Relaxed structures from a DFT study of these cases:
- a 2-atom Ni cluster on bare wurtzite ZnO(10-10)
- a single Ni adatom on bare wurtzite ZnO(10-10)
- a 3-atom Ni cluster on bare wurtzite ZnO(10-10)
- a 4-atom Ni cluster on bare wurtzite ZnO(10-10)
- a 5-atom Ni cluster on bare wurtzite ZnO(10-10)
- a 6-atom Ni cluster on bare wurtzite ZnO(10-10)

They can include metastable forms and reference structures, such as a clean host or a free molecule. Learned potentials proposed many of the starting structures, and made any amorphous part.

A slab (Ni5O64Zn64), relaxed in r2SCAN+rVV10 with the first 64 atoms held:
133
Lattice="12.9027 0 0 0 10.3924 0 0 0 27.8" pbc="T T F"
O 1.607 1.972 2
O 4.833 1.972 2
O 8.059 1.972 2
O 11.284 1.972 2
O 1.607 7.168 2
O 4.833 7.168 2
O 8.059 7.168 2
O 11.284 7.168 2
Zn 1.607 0.163 2.344
Zn 4.833 0.163 2.344
Zn 8.059 0.163 2.344
Zn 11.284 0.163 2.344
Zn 1.607 5.359 2.344
Zn 4.833 5.359 2.344
Zn 8.059 5.359 2.344
Zn 11.284 5.359 2.344
Zn 3.22 2.578 2.815
Zn 6.446 2.578 2.815
Zn 9.671 2.578 2.815
Zn 12.897 2.578 2.815
Zn 3.22 7.774 2.815
Zn 6.446 7.774 2.815
Zn 9.671 7.774 2.815
Zn 12.897 7.774 2.815
O 3.22 4.541 2.964
O 6.446 4.541 2.964
O 9.671 4.541 2.964
O 12.897 4.541 2.964
O 3.22 9.737 2.964
O 6.446 9.737 2.964
O 9.671 9.737 2.964
O 12.897 9.737 2.964
O 3.22 1.941 4.765
O 6.446 1.941 4.765
O 9.671 1.941 4.765
O 12.897 1.941 4.765
O 3.22 7.137 4.765
O 6.446 7.137 4.765
O 9.671 7.137 4.765
O 12.897 7.137 4.765
Zn 3.22 5.179 4.878
Zn 6.446 5.179 4.878
Zn 9.671 5.179 4.878
Zn 12.897 5.179 4.878
Zn 3.22 10.376 4.878
Zn 6.446 10.376 4.878
Zn 9.671 10.376 4.878
Zn 12.897 10.376 4.878
Zn 1.607 2.556 5.675
Zn 4.833 2.556 5.675
Zn 8.059 2.556 5.675
Zn 11.284 2.556 5.675
Zn 1.607 7.752 5.675
Zn 4.833 7.752 5.675
Zn 8.059 7.752 5.675
Zn 11.284 7.752 5.675
O 1.607 4.53 5.758
O 4.833 4.53 5.758
O 8.059 4.53 5.758
O 11.284 4.53 5.758
O 1.607 9.726 5.758
O 4.833 9.726 5.758
O 8.059 9.726 5.758
O 11.284 9.726 5.758
O 1.611 7.128 7.54
O 11.28 7.128 7.54
O 1.619 1.943 7.564
O 4.835 1.93 7.565
O 8.056 1.93 7.565
O 11.272 1.942 7.564
Zn 1.606 5.168 7.627
Zn 4.833 5.171 7.641
Zn 8.059 5.171 7.641
Zn 11.285 5.168 7.627
O 4.814 7.143 7.583
O 8.078 7.143 7.583
Zn 4.846 10.34 7.638
Zn 8.046 10.34 7.638
Zn 1.631 10.36 7.619
Zn 11.26 10.36 7.619
Zn 12.897 2.543 8.438
Zn 3.231 2.583 8.447
Zn 6.446 2.584 8.447
Zn 9.66 2.583 8.447
Zn 12.897 7.809 8.426
O 12.897 4.503 8.548
Zn 3.176 7.768 8.505
Zn 6.446 7.765 8.463
Zn 9.715 7.769 8.506
O 3.223 9.739 8.549
O 9.668 9.739 8.549
O 12.897 9.776 8.501
O 3.209 4.543 8.571
O 6.446 4.545 8.568
O 9.682 4.543 8.571
O 6.446 9.73 8.574
O 12.897 7.183 10.232
O 3.224 1.926 10.367
O 6.445 1.928 10.364
O 9.666 1.927 10.367
O 12.897 1.881 10.36
Zn 12.897 5.261 10.368
O 6.446 7.142 10.391
O 3.163 7.163 10.403
O 9.729 7.163 10.403
Zn 12.897 10.258 10.406
Zn 3.252 5.214 10.469
Zn 6.446 5.179 10.523
Zn 9.639 5.214 10.469
Zn 3.268 10.332 10.457
Zn 6.446 10.346 10.524
Zn 9.623 10.332 10.457
Zn 1.598 2.657 11.008
Zn 11.293 2.658 11.008
Zn 4.839 2.751 10.985
Zn 8.051 2.751 10.985
Zn 4.803 7.927 11.013
Zn 8.089 7.928 11.013
O 1.603 4.511 11.332
O 11.288 4.512 11.332
O 4.82 4.561 11.335
O 8.071 4.561 11.336
O 1.64 9.721 11.281
O 11.251 9.721 11.281
O 4.836 9.748 11.356
O 8.055 9.748 11.356
Zn 1.535 7.658 11.477
Zn 11.356 7.658 11.478
Ni 1.158 5.592 12.841
Ni 11.733 5.592 12.842
Ni 1.117 9.605 13.07
Ni 11.772 9.604 13.07
Ni 12.897 7.583 13.331

A slab (Ni5O64Zn64, net moment 6 μB), relaxed in r2SCAN+rVV10 with the first 64 atoms held:
133
Lattice="12.9027 0 0 0 10.3924 0 0 0 27.8" pbc="T T F"
O 1.607 1.972 2
O 4.833 1.972 2
O 8.059 1.972 2
O 11.284 1.972 2
O 1.607 7.168 2
O 4.833 7.168 2
O 8.059 7.168 2
O 11.284 7.168 2
Zn 1.607 0.163 2.344
Zn 4.833 0.163 2.344
Zn 8.059 0.163 2.344
Zn 11.284 0.163 2.344
Zn 1.607 5.359 2.344
Zn 4.833 5.359 2.344
Zn 8.059 5.359 2.344
Zn 11.284 5.359 2.344
Zn 3.22 2.578 2.815
Zn 6.446 2.578 2.815
Zn 9.671 2.578 2.815
Zn 12.897 2.578 2.815
Zn 3.22 7.774 2.815
Zn 6.446 7.774 2.815
Zn 9.671 7.774 2.815
Zn 12.897 7.774 2.815
O 3.22 4.541 2.964
O 6.446 4.541 2.964
O 9.671 4.541 2.964
O 12.897 4.541 2.964
O 3.22 9.737 2.964
O 6.446 9.737 2.964
O 9.671 9.737 2.964
O 12.897 9.737 2.964
O 3.22 1.941 4.765
O 6.446 1.941 4.765
O 9.671 1.941 4.765
O 12.897 1.941 4.765
O 3.22 7.137 4.765
O 6.446 7.137 4.765
O 9.671 7.137 4.765
O 12.897 7.137 4.765
Zn 3.22 5.179 4.878
Zn 6.446 5.179 4.878
Zn 9.671 5.179 4.878
Zn 12.897 5.179 4.878
Zn 3.22 10.376 4.878
Zn 6.446 10.376 4.878
Zn 9.671 10.376 4.878
Zn 12.897 10.376 4.878
Zn 1.607 2.556 5.675
Zn 4.833 2.556 5.675
Zn 8.059 2.556 5.675
Zn 11.284 2.556 5.675
Zn 1.607 7.752 5.675
Zn 4.833 7.752 5.675
Zn 8.059 7.752 5.675
Zn 11.284 7.752 5.675
O 1.607 4.53 5.758
O 4.833 4.53 5.758
O 8.059 4.53 5.758
O 11.284 4.53 5.758
O 1.607 9.726 5.758
O 4.833 9.726 5.758
O 8.059 9.726 5.758
O 11.284 9.726 5.758
O 1.629 7.117 7.528
O 4.851 7.111 7.546
O 8.042 7.111 7.546
O 11.262 7.118 7.528
O 1.605 1.945 7.575
O 4.827 1.928 7.579
O 8.065 1.928 7.579
O 11.287 1.945 7.575
Zn 1.605 5.146 7.633
Zn 4.827 5.138 7.647
Zn 8.065 5.138 7.647
Zn 11.287 5.147 7.633
Zn 1.62 10.372 7.629
Zn 11.271 10.372 7.629
Zn 4.836 10.342 7.651
Zn 8.055 10.342 7.65
Zn 12.897 7.881 8.258
Zn 6.446 2.581 8.448
Zn 3.24 7.804 8.376
Zn 9.652 7.804 8.378
Zn 3.216 2.55 8.478
Zn 12.897 2.514 8.497
Zn 9.675 2.55 8.479
Zn 6.446 7.741 8.466
O 3.2 4.514 8.588
O 6.446 4.54 8.584
O 9.692 4.514 8.589
O 12.897 4.482 8.573
O 6.446 9.71 8.573
O 3.203 9.76 8.604
O 9.688 9.76 8.603
O 12.897 9.82 8.599
O 12.897 7.148 10.044
O 3.308 7.119 10.237
O 9.586 7.119 10.238
O 3.152 1.938 10.433
O 6.446 1.92 10.364
O 9.739 1.941 10.433
Zn 12.898 5.23 10.382
O 6.447 7.121 10.397
O 12.896 1.963 10.487
Zn 3.287 5.18 10.478
Zn 6.446 5.152 10.543
Zn 9.605 5.181 10.479
Zn 6.445 10.349 10.511
Zn 12.896 10.339 10.548
Zn 3.169 10.341 10.558
Zn 9.721 10.344 10.557
Zn 1.622 7.702 10.92
Zn 11.272 7.706 10.92
Zn 4.827 2.699 11.003
Zn 8.063 2.7 11.003
Zn 4.838 7.972 10.994
Zn 8.055 7.973 10.994
Zn 1.6 2.837 11.078
Zn 11.291 2.839 11.08
O 4.828 4.513 11.361
O 8.065 4.514 11.362
O 4.814 9.782 11.353
O 8.077 9.783 11.351
O 1.593 4.701 11.468
O 11.299 4.703 11.471
O 1.574 9.637 11.464
O 11.315 9.639 11.463
Ni 1.172 6.121 12.783
Ni 11.72 6.124 12.781
Ni 1.144 8.505 13.034
Ni 11.739 8.509 13.038
Ni 12.894 7.133 14.454

A slab (Ni5O64Zn64, net moment 0.3 μB), relaxed in PBEsol with the first 64 atoms held:
133
Lattice="12.9027 0 0 0 10.3924 0 0 0 27.8" pbc="T T F"
O 1.607 1.972 2
O 4.833 1.972 2
O 8.059 1.972 2
O 11.284 1.972 2
O 1.607 7.168 2
O 4.833 7.168 2
O 8.059 7.168 2
O 11.284 7.168 2
Zn 1.607 0.163 2.344
Zn 4.833 0.163 2.344
Zn 8.059 0.163 2.344
Zn 11.284 0.163 2.344
Zn 1.607 5.359 2.344
Zn 4.833 5.359 2.344
Zn 8.059 5.359 2.344
Zn 11.284 5.359 2.344
Zn 3.22 2.578 2.815
Zn 6.446 2.578 2.815
Zn 9.671 2.578 2.815
Zn 12.897 2.578 2.815
Zn 3.22 7.774 2.815
Zn 6.446 7.774 2.815
Zn 9.671 7.774 2.815
Zn 12.897 7.774 2.815
O 3.22 4.541 2.964
O 6.446 4.541 2.964
O 9.671 4.541 2.964
O 12.897 4.541 2.964
O 3.22 9.737 2.964
O 6.446 9.737 2.964
O 9.671 9.737 2.964
O 12.897 9.737 2.964
O 3.22 1.941 4.765
O 6.446 1.941 4.765
O 9.671 1.941 4.765
O 12.897 1.941 4.765
O 3.22 7.137 4.765
O 6.446 7.137 4.765
O 9.671 7.137 4.765
O 12.897 7.137 4.765
Zn 3.22 5.179 4.878
Zn 6.446 5.179 4.878
Zn 9.671 5.179 4.878
Zn 12.897 5.179 4.878
Zn 3.22 10.376 4.878
Zn 6.446 10.376 4.878
Zn 9.671 10.376 4.878
Zn 12.897 10.376 4.878
Zn 1.607 2.556 5.675
Zn 4.833 2.556 5.675
Zn 8.059 2.556 5.675
Zn 11.284 2.556 5.675
Zn 1.607 7.752 5.675
Zn 4.833 7.752 5.675
Zn 8.059 7.752 5.675
Zn 11.284 7.752 5.675
O 1.607 4.53 5.758
O 4.833 4.53 5.758
O 8.059 4.53 5.758
O 11.284 4.53 5.758
O 1.607 9.726 5.758
O 4.833 9.726 5.758
O 8.059 9.726 5.758
O 11.284 9.726 5.758
O 1.616 7.126 7.544
O 11.275 7.126 7.544
O 1.615 1.947 7.574
O 4.833 1.929 7.571
O 8.058 1.929 7.571
O 11.277 1.948 7.574
Zn 1.601 5.163 7.633
Zn 4.834 5.167 7.641
Zn 8.057 5.167 7.641
Zn 11.29 5.163 7.633
O 4.814 7.142 7.587
O 8.077 7.142 7.587
Zn 4.843 10.339 7.641
Zn 8.048 10.339 7.641
Zn 1.629 10.365 7.62
Zn 11.262 10.365 7.62
Zn 12.897 7.812 8.405
Zn 3.23 2.584 8.457
Zn 6.446 2.58 8.455
Zn 9.661 2.584 8.457
Zn 12.897 2.556 8.456
Zn 3.182 7.769 8.506
Zn 6.446 7.767 8.464
Zn 9.71 7.769 8.506
O 12.897 9.781 8.521
O 3.21 4.545 8.581
O 6.446 4.543 8.577
O 9.681 4.545 8.58
O 12.897 4.516 8.591
O 3.219 9.74 8.569
O 6.446 9.733 8.586
O 9.673 9.741 8.569
O 12.897 7.189 10.214
O 3.229 1.923 10.385
O 6.446 1.922 10.379
O 9.662 1.923 10.385
O 12.897 1.887 10.39
Zn 12.898 5.261 10.425
O 6.446 7.135 10.396
O 3.169 7.16 10.416
O 9.722 7.161 10.416
Zn 12.896 10.276 10.42
Zn 3.273 5.208 10.476
Zn 6.445 5.173 10.531
Zn 9.617 5.209 10.476
Zn 3.285 10.338 10.473
Zn 6.446 10.345 10.541
Zn 9.607 10.338 10.473
Zn 1.605 2.659 11.031
Zn 11.286 2.662 11.028
Zn 4.844 2.765 10.986
Zn 8.048 2.765 10.985
Zn 4.812 7.939 11.002
Zn 8.079 7.94 11.003
O 1.645 9.725 11.309
O 11.246 9.724 11.309
O 1.643 4.508 11.376
O 11.249 4.51 11.375
O 4.829 4.567 11.37
O 8.061 4.567 11.37
Zn 1.531 7.666 11.434
Zn 11.36 7.664 11.434
O 4.84 9.749 11.39
O 8.053 9.75 11.391
Ni 1.12 5.621 12.793
Ni 11.772 5.62 12.794
Ni 1.104 9.58 13.05
Ni 11.784 9.579 13.051
Ni 12.897 7.539 13.287

A slab (Ni5O64Zn64, net moment 0.2 μB), relaxed in rev-vdW-DF2 with the first 64 atoms held:
133
Lattice="12.9027 0 0 0 10.3924 0 0 0 27.8" pbc="T T F"
O 1.607 1.972 2
O 4.833 1.972 2
O 8.059 1.972 2
O 11.284 1.972 2
O 1.607 7.168 2
O 4.833 7.168 2
O 8.059 7.168 2
O 11.284 7.168 2
Zn 1.607 0.163 2.344
Zn 4.833 0.163 2.344
Zn 8.059 0.163 2.344
Zn 11.284 0.163 2.344
Zn 1.607 5.359 2.344
Zn 4.833 5.359 2.344
Zn 8.059 5.359 2.344
Zn 11.284 5.359 2.344
Zn 3.22 2.578 2.815
Zn 6.446 2.578 2.815
Zn 9.671 2.578 2.815
Zn 12.897 2.578 2.815
Zn 3.22 7.774 2.815
Zn 6.446 7.774 2.815
Zn 9.671 7.774 2.815
Zn 12.897 7.774 2.815
O 3.22 4.541 2.964
O 6.446 4.541 2.964
O 9.671 4.541 2.964
O 12.897 4.541 2.964
O 3.22 9.737 2.964
O 6.446 9.737 2.964
O 9.671 9.737 2.964
O 12.897 9.737 2.964
O 3.22 1.941 4.765
O 6.446 1.941 4.765
O 9.671 1.941 4.765
O 12.897 1.941 4.765
O 3.22 7.137 4.765
O 6.446 7.137 4.765
O 9.671 7.137 4.765
O 12.897 7.137 4.765
Zn 3.22 5.179 4.878
Zn 6.446 5.179 4.878
Zn 9.671 5.179 4.878
Zn 12.897 5.179 4.878
Zn 3.22 10.376 4.878
Zn 6.446 10.376 4.878
Zn 9.671 10.376 4.878
Zn 12.897 10.376 4.878
Zn 1.607 2.556 5.675
Zn 4.833 2.556 5.675
Zn 8.059 2.556 5.675
Zn 11.284 2.556 5.675
Zn 1.607 7.752 5.675
Zn 4.833 7.752 5.675
Zn 8.059 7.752 5.675
Zn 11.284 7.752 5.675
O 1.607 4.53 5.758
O 4.833 4.53 5.758
O 8.059 4.53 5.758
O 11.284 4.53 5.758
O 1.607 9.726 5.758
O 4.833 9.726 5.758
O 8.059 9.726 5.758
O 11.284 9.726 5.758
O 1.615 1.948 7.593
O 4.832 1.933 7.594
O 8.059 1.933 7.594
O 11.276 1.948 7.593
O 1.616 7.127 7.564
O 4.816 7.143 7.609
O 8.076 7.143 7.609
O 11.275 7.127 7.564
Zn 1.633 10.355 7.642
Zn 11.259 10.355 7.642
Zn 1.606 5.154 7.657
Zn 4.835 5.158 7.669
Zn 8.057 5.158 7.669
Zn 11.286 5.154 7.657
Zn 4.845 10.332 7.667
Zn 8.046 10.332 7.667
Zn 12.897 2.542 8.515
Zn 3.226 2.57 8.522
Zn 6.446 2.566 8.518
Zn 9.665 2.569 8.522
Zn 6.446 7.756 8.526
Zn 12.897 7.783 8.478
O 3.21 4.545 8.639
O 6.446 4.543 8.638
O 9.681 4.545 8.639
O 12.897 4.515 8.631
Zn 3.182 7.752 8.567
Zn 9.71 7.752 8.567
O 3.22 9.738 8.622
O 6.446 9.735 8.646
O 9.671 9.738 8.622
O 12.897 9.768 8.557
O 12.897 7.177 10.308
O 3.223 1.922 10.463
O 6.446 1.923 10.459
O 9.668 1.922 10.463
O 12.897 1.886 10.454
Zn 12.897 5.235 10.486
O 6.445 7.135 10.474
O 3.162 7.155 10.491
O 9.729 7.155 10.491
Zn 3.281 10.323 10.546
Zn 9.61 10.323 10.545
Zn 12.898 10.263 10.462
Zn 3.255 5.189 10.559
Zn 6.446 5.161 10.613
Zn 9.637 5.189 10.559
Zn 6.446 10.332 10.624
Zn 4.84 2.739 11.138
Zn 8.052 2.74 11.138
Zn 1.599 2.621 11.202
Zn 11.292 2.619 11.204
Zn 4.805 7.911 11.152
Zn 8.086 7.91 11.152
O 1.631 9.726 11.406
O 11.261 9.726 11.404
O 1.617 4.5 11.492
O 11.274 4.499 11.491
O 4.822 4.564 11.481
O 8.069 4.566 11.481
O 4.835 9.744 11.501
O 8.058 9.743 11.502
Zn 1.529 7.666 11.559
Zn 11.361 7.666 11.559
Ni 1.133 5.632 12.943
Ni 11.756 5.631 12.943
Ni 1.122 9.664 13.185
Ni 11.774 9.668 13.181
Ni 12.895 7.587 13.449

A slab (Ni5O64Zn64, net moment 3.8 μB), relaxed in PBEsol with the first 64 atoms held:
133
Lattice="12.9027 0 0 0 10.3924 0 0 0 27.8" pbc="T T F"
O 1.607 1.972 2
O 4.833 1.972 2
O 8.059 1.972 2
O 11.284 1.972 2
O 1.607 7.168 2
O 4.833 7.168 2
O 8.059 7.168 2
O 11.284 7.168 2
Zn 1.607 0.163 2.344
Zn 4.833 0.163 2.344
Zn 8.059 0.163 2.344
Zn 11.284 0.163 2.344
Zn 1.607 5.359 2.344
Zn 4.833 5.359 2.344
Zn 8.059 5.359 2.344
Zn 11.284 5.359 2.344
Zn 3.22 2.578 2.815
Zn 6.446 2.578 2.815
Zn 9.671 2.578 2.815
Zn 12.897 2.578 2.815
Zn 3.22 7.774 2.815
Zn 6.446 7.774 2.815
Zn 9.671 7.774 2.815
Zn 12.897 7.774 2.815
O 3.22 4.541 2.964
O 6.446 4.541 2.964
O 9.671 4.541 2.964
O 12.897 4.541 2.964
O 3.22 9.737 2.964
O 6.446 9.737 2.964
O 9.671 9.737 2.964
O 12.897 9.737 2.964
O 3.22 1.941 4.765
O 6.446 1.941 4.765
O 9.671 1.941 4.765
O 12.897 1.941 4.765
O 3.22 7.137 4.765
O 6.446 7.137 4.765
O 9.671 7.137 4.765
O 12.897 7.137 4.765
Zn 3.22 5.179 4.878
Zn 6.446 5.179 4.878
Zn 9.671 5.179 4.878
Zn 12.897 5.179 4.878
Zn 3.22 10.376 4.878
Zn 6.446 10.376 4.878
Zn 9.671 10.376 4.878
Zn 12.897 10.376 4.878
Zn 1.607 2.556 5.675
Zn 4.833 2.556 5.675
Zn 8.059 2.556 5.675
Zn 11.284 2.556 5.675
Zn 1.607 7.752 5.675
Zn 4.833 7.752 5.675
Zn 8.059 7.752 5.675
Zn 11.284 7.752 5.675
O 1.607 4.53 5.758
O 4.833 4.53 5.758
O 8.059 4.53 5.758
O 11.284 4.53 5.758
O 1.607 9.726 5.758
O 4.833 9.726 5.758
O 8.059 9.726 5.758
O 11.284 9.726 5.758
O 1.635 7.114 7.529
O 11.256 7.114 7.529
O 1.604 1.945 7.583
O 4.825 1.926 7.584
O 8.066 1.926 7.584
O 11.287 1.945 7.583
Zn 1.601 5.142 7.637
Zn 4.83 5.136 7.647
Zn 8.061 5.136 7.647
Zn 11.29 5.142 7.637
O 4.846 7.111 7.553
O 8.045 7.111 7.553
Zn 1.621 10.371 7.633
Zn 11.27 10.371 7.633
Zn 4.835 10.339 7.654
Zn 8.056 10.339 7.654
Zn 12.897 7.889 8.236
Zn 3.237 7.803 8.394
Zn 9.654 7.803 8.394
Zn 3.216 2.547 8.49
Zn 9.675 2.547 8.491
Zn 12.897 2.509 8.515
Zn 6.446 2.575 8.458
Zn 6.446 7.743 8.465
O 3.201 4.514 8.595
O 6.446 4.536 8.595
O 9.69 4.514 8.596
O 12.897 4.479 8.596
O 6.446 9.712 8.588
O 3.202 9.759 8.621
O 9.689 9.76 8.621
O 12.897 9.823 8.619
O 12.897 7.142 10.013
O 3.303 7.118 10.266
O 9.588 7.119 10.267
O 6.446 1.914 10.382
Zn 12.897 5.233 10.404
O 6.446 7.108 10.401
O 3.152 1.932 10.455
O 9.739 1.933 10.455
O 12.897 1.95 10.519
Zn 3.312 5.176 10.477
Zn 9.579 5.177 10.477
Zn 6.446 10.346 10.531
Zn 6.445 5.141 10.556
Zn 3.182 10.336 10.575
Zn 9.709 10.336 10.576
Zn 12.897 10.322 10.572
Zn 1.601 7.68 10.925
Zn 11.291 7.681 10.924
Zn 4.828 2.708 11.005
Zn 8.063 2.709 11.005
Zn 4.848 7.984 10.98
Zn 8.043 7.984 10.98
Zn 1.6 2.837 11.093
Zn 11.291 2.837 11.094
O 4.832 4.516 11.398
O 8.059 4.516 11.398
O 4.819 9.781 11.39
O 8.072 9.782 11.39
O 1.622 4.702 11.487
O 11.268 4.703 11.487
O 1.591 9.625 11.5
O 11.3 9.625 11.5
Ni 1.117 6.074 12.73
Ni 11.772 6.075 12.731
Ni 1.098 8.528 12.997
Ni 11.79 8.528 12.998
Ni 12.897 7.144 14.418

A slab (Ni5O64Zn64, net moment 3.8 μB), relaxed in rev-vdW-DF2 with the first 64 atoms held:
133
Lattice="12.9027 0 0 0 10.3924 0 0 0 27.8" pbc="T T F"
O 1.607 1.972 2
O 4.833 1.972 2
O 8.059 1.972 2
O 11.284 1.972 2
O 1.607 7.168 2
O 4.833 7.168 2
O 8.059 7.168 2
O 11.284 7.168 2
Zn 1.607 0.163 2.344
Zn 4.833 0.163 2.344
Zn 8.059 0.163 2.344
Zn 11.284 0.163 2.344
Zn 1.607 5.359 2.344
Zn 4.833 5.359 2.344
Zn 8.059 5.359 2.344
Zn 11.284 5.359 2.344
Zn 3.22 2.578 2.815
Zn 6.446 2.578 2.815
Zn 9.671 2.578 2.815
Zn 12.897 2.578 2.815
Zn 3.22 7.774 2.815
Zn 6.446 7.774 2.815
Zn 9.671 7.774 2.815
Zn 12.897 7.774 2.815
O 3.22 4.541 2.964
O 6.446 4.541 2.964
O 9.671 4.541 2.964
O 12.897 4.541 2.964
O 3.22 9.737 2.964
O 6.446 9.737 2.964
O 9.671 9.737 2.964
O 12.897 9.737 2.964
O 3.22 1.941 4.765
O 6.446 1.941 4.765
O 9.671 1.941 4.765
O 12.897 1.941 4.765
O 3.22 7.137 4.765
O 6.446 7.137 4.765
O 9.671 7.137 4.765
O 12.897 7.137 4.765
Zn 3.22 5.179 4.878
Zn 6.446 5.179 4.878
Zn 9.671 5.179 4.878
Zn 12.897 5.179 4.878
Zn 3.22 10.376 4.878
Zn 6.446 10.376 4.878
Zn 9.671 10.376 4.878
Zn 12.897 10.376 4.878
Zn 1.607 2.556 5.675
Zn 4.833 2.556 5.675
Zn 8.059 2.556 5.675
Zn 11.284 2.556 5.675
Zn 1.607 7.752 5.675
Zn 4.833 7.752 5.675
Zn 8.059 7.752 5.675
Zn 11.284 7.752 5.675
O 1.607 4.53 5.758
O 4.833 4.53 5.758
O 8.059 4.53 5.758
O 11.284 4.53 5.758
O 1.607 9.726 5.758
O 4.833 9.726 5.758
O 8.059 9.726 5.758
O 11.284 9.726 5.758
O 1.605 1.946 7.603
O 4.826 1.93 7.606
O 8.065 1.93 7.606
O 11.286 1.946 7.603
O 1.633 7.119 7.551
O 4.847 7.115 7.576
O 8.044 7.115 7.576
O 11.258 7.119 7.551
Zn 1.606 5.136 7.658
Zn 4.833 5.129 7.672
Zn 8.058 5.129 7.672
Zn 11.285 5.136 7.658
Zn 4.836 10.333 7.679
Zn 8.055 10.333 7.679
Zn 1.622 10.361 7.659
Zn 11.27 10.361 7.659
Zn 12.897 7.866 8.319
Zn 3.216 2.535 8.55
Zn 6.446 2.564 8.521
Zn 6.446 7.733 8.53
Zn 3.236 7.79 8.458
Zn 9.655 7.79 8.458
Zn 9.675 2.535 8.55
Zn 12.897 2.497 8.569
O 3.203 4.516 8.649
O 9.688 4.516 8.649
O 12.897 4.479 8.631
O 6.446 9.715 8.646
O 6.446 4.539 8.657
O 3.204 9.761 8.677
O 9.688 9.761 8.677
O 12.897 9.82 8.673
O 12.897 7.135 10.117
O 3.295 7.118 10.346
O 9.597 7.118 10.346
O 3.155 1.936 10.529
O 6.446 1.915 10.461
O 9.737 1.936 10.529
Zn 3.304 5.162 10.549
Zn 9.587 5.162 10.55
Zn 12.897 5.204 10.457
O 6.446 7.11 10.48
O 12.897 1.957 10.587
Zn 6.446 5.132 10.639
Zn 6.446 10.333 10.608
Zn 12.897 10.322 10.641
Zn 3.186 10.329 10.651
Zn 9.706 10.329 10.651
Zn 1.599 7.673 11.067
Zn 11.293 7.674 11.066
Zn 4.84 7.953 11.138
Zn 8.051 7.953 11.138
Zn 4.831 2.688 11.162
Zn 8.061 2.688 11.162
Zn 1.603 2.808 11.255
Zn 11.289 2.808 11.255
O 4.826 4.519 11.513
O 8.065 4.52 11.513
O 4.819 9.774 11.505
O 8.073 9.774 11.505
O 1.608 4.702 11.587
O 11.283 4.702 11.587
O 1.588 9.637 11.604
O 11.303 9.636 11.604
Ni 1.128 6.06 12.894
Ni 11.762 6.06 12.894
Ni 1.111 8.562 13.156
Ni 11.778 8.562 13.156
Ni 12.897 7.159 14.595

A slab (Ni6O64Zn64, net moment 6 μB), relaxed in r2SCAN+rVV10 with the first 64 atoms held:
134
Lattice="12.9027 0 0 0 10.3924 0 0 0 27.8" pbc="T T F"
O 1.607 1.972 2
O 4.833 1.972 2
O 8.059 1.972 2
O 11.284 1.972 2
O 1.607 7.168 2
O 4.833 7.168 2
O 8.059 7.168 2
O 11.284 7.168 2
Zn 1.607 0.163 2.344
Zn 4.833 0.163 2.344
Zn 8.059 0.163 2.344
Zn 11.284 0.163 2.344
Zn 1.607 5.359 2.344
Zn 4.833 5.359 2.344
Zn 8.059 5.359 2.344
Zn 11.284 5.359 2.344
Zn 3.22 2.578 2.815
Zn 6.446 2.578 2.815
Zn 9.671 2.578 2.815
Zn 12.897 2.578 2.815
Zn 3.22 7.774 2.815
Zn 6.446 7.774 2.815
Zn 9.671 7.774 2.815
Zn 12.897 7.774 2.815
O 3.22 4.541 2.964
O 6.446 4.541 2.964
O 9.671 4.541 2.964
O 12.897 4.541 2.964
O 3.22 9.737 2.964
O 6.446 9.737 2.964
O 9.671 9.737 2.964
O 12.897 9.737 2.964
O 3.22 1.941 4.765
O 6.446 1.941 4.765
O 9.671 1.941 4.765
O 12.897 1.941 4.765
O 3.22 7.137 4.765
O 6.446 7.137 4.765
O 9.671 7.137 4.765
O 12.897 7.137 4.765
Zn 3.22 5.179 4.878
Zn 6.446 5.179 4.878
Zn 9.671 5.179 4.878
Zn 12.897 5.179 4.878
Zn 3.22 10.376 4.878
Zn 6.446 10.376 4.878
Zn 9.671 10.376 4.878
Zn 12.897 10.376 4.878
Zn 1.607 2.556 5.675
Zn 4.833 2.556 5.675
Zn 8.059 2.556 5.675
Zn 11.284 2.556 5.675
Zn 1.607 7.752 5.675
Zn 4.833 7.752 5.675
Zn 8.059 7.752 5.675
Zn 11.284 7.752 5.675
O 1.607 4.53 5.758
O 4.833 4.53 5.758
O 8.059 4.53 5.758
O 11.284 4.53 5.758
O 1.607 9.726 5.758
O 4.833 9.726 5.758
O 8.059 9.726 5.758
O 11.284 9.726 5.758
O 4.833 1.934 7.53
O 1.579 1.935 7.552
O 8.087 1.934 7.552
O 11.284 1.951 7.617
Zn 1.563 5.151 7.628
Zn 4.833 5.17 7.616
Zn 8.102 5.151 7.628
O 1.579 7.131 7.556
O 4.833 7.145 7.562
O 8.087 7.131 7.556
O 11.284 7.121 7.568
Zn 1.577 10.369 7.627
Zn 4.833 10.372 7.615
Zn 8.088 10.368 7.627
Zn 11.284 5.125 7.658
Zn 11.284 10.374 7.656
Zn 3.209 2.614 8.409
Zn 6.457 2.613 8.41
Zn 3.199 7.744 8.419
Zn 6.467 7.744 8.419
O 3.212 4.575 8.49
O 6.454 4.574 8.491
Zn 9.685 7.763 8.469
Zn 12.883 7.763 8.468
O 3.209 9.705 8.514
O 6.456 9.706 8.515
Zn 0.023 2.563 8.57
Zn 9.643 2.563 8.57
O 9.674 4.532 8.576
O 12.894 4.532 8.575
O 9.667 9.731 8.608
O 12.901 9.731 8.608
O 3.244 1.973 10.226
O 6.424 1.973 10.228
Zn 3.233 0.041 10.332
Zn 6.434 0.042 10.334
O 3.171 7.093 10.337
O 6.495 7.092 10.336
Zn 3.123 5.074 10.41
Zn 6.543 5.074 10.41
O 0.011 7.093 10.386
O 9.654 7.092 10.386
Zn 9.704 0.023 10.527
Zn 12.862 0.022 10.526
O 0.062 1.96 10.487
O 9.605 1.961 10.487
Zn 0.03 5.072 10.545
Zn 9.635 5.071 10.546
Zn 4.833 7.754 10.932
Zn 11.285 2.723 11.039
Zn 1.598 7.912 11.003
Zn 8.068 7.91 11.004
Zn 11.284 7.883 10.987
Zn 4.833 2.563 11.212
O 4.833 4.675 11.218
O 4.833 9.617 11.211
O 1.623 4.44 11.345
O 8.041 4.441 11.348
O 11.284 4.556 11.339
O 11.283 9.699 11.342
O 1.646 9.755 11.386
O 8.018 9.753 11.387
Zn 1.778 2.551 11.536
Zn 7.889 2.551 11.538
Ni 4.828 0.465 12.671
Ni 2.343 0.449 12.793
Ni 7.338 0.453 12.798
Ni 4.835 4.191 13.016
Ni 3.679 2.274 13.484
Ni 5.986 2.269 13.482
